[WC] ordered Cd0.5Zn0.5Se0.5Te0.5 [R3m], (11-20) surface, 8.8 Å film: ionization energy = 5.49 eV
[AM05] pyrite-type SnO2 [Pa-3]: calculated maximum gap around the Fermi energy = 0.776 eV, calculated E_LUMO − E_HOMO = 0.776 eV [measured: SnO2 (rutile, P42/mnm): band gap = 3.7 eV (0 K)]
[HSE06@PBE] antimony selenide [Pnma], ultrathin sheet, 2 layers: electron affinity χ = 4.04 eV [measured: Sb2Se3 (Pnma): electron affinity = 4.15 eV]
[PBE+D3(BJ)] TlGaSeTe [R3m], ultrathin sheet, 4 layers (remark: doubtful): E_vac − EF = 4.80 eV